First-principles data

BaCo$_6$As$_2$ (P4/mmm), +2.4% biaxial strain in the (001) plane / DFT (PBEsol) / V/N: 15.0 Å^3/atom
Zr$_3$Ru$_3$Ge$_2$Si (P$\bar{6}$2m) / r2SCAN+rVV10 / V/N: 16.1 Å^3/atom